Simulation summary

Q: What does r²SCAN give for Ta3KS6 (P-62m)?
A: The bulk modulus B0 is 43 GPa.

Task: estimate the HSEsol result for Cs8Ta8Si8PoS39 (P1).
Answer: mass per unit volume 4.18 g/cm^3 and decomposition energy (negative if stable) 28 meV atom⁻¹

Q: What does HSEsol give for Sr2BeSO6H2F2 (C2)?
A: The theoretical smallest direct gap is 7.52 eV, the mass per unit volume is 3.54 g/cm^3 and the decomposition energy (negative if stable) is 61 meV atom⁻¹.

Q: What does r²SCAN give for Sn4AgPt3 (P63/mmc)?
A: The modulus of rigidity (G) is 41 GPa and the elastic modulus is 111 GPa.

Task: estimate the HSE06 result for Sc3O4F (Cc).
Answer: theoretical smallest direct gap 5.89 eV

Q: What does vdW-DF-cx give for Pd2NiTe4 (P3m1)?
A: The total magnetic moment per atom is 0.00 μ_B/atom.

Task: estimate the r²SCAN result for the (10-10) face of WTiC2 (P63/mmc).
Answer: surface energy per unit area 2.87 J/m^2

Task: estimate the r²SCAN result for ZnLi4N2 (R-3m).
Answer: atomic volume 10.2 Å³/atom

Task: estimate the r2SCAN+rVV10 result for Ti2Pb3O7 (Cmc21).
Answer: E_f -2.34 eV atom⁻¹

Task: estimate the PBEsol result for a neutral vacant O site (Va_{O}) in NbAgO3 (R3c) (oxygen-rich environment).
Answer: ΔEf 3.70 eV

Task: estimate the HSE06 result for La3CsP2Se2 (R-3m).
Answer: total magnetic moment per atom 0.00 μ_B/atom

Task: estimate the r2SCAN+rVV10 result for Mo10Nb4P7S14 (P321).
Answer: E_f -0.94 eV atom⁻¹

Task: estimate the r²SCAN result for Rh2O3(II).
Answer: atomic volume 10.2 Å³/atom

Task: estimate the r²SCAN result for PdPt2As (Cmcm).
Answer: modulus of rigidity (G) 40 GPa and elastic modulus 113 GPa

Q: What does HSE06 give for In2W3Mo3S6 (P-6)?
A: The theoretical smallest direct gap is 0.60 eV.

Q: What does r2SCAN+rVV10 give for Sc3CsO5 (Pnma)?
A: The mass per unit volume is 4.51 g/cm^3, the decomposition energy (negative if stable) is -20 meV atom⁻¹ and the atomisation energy per atom is 6.59 eV atom⁻¹.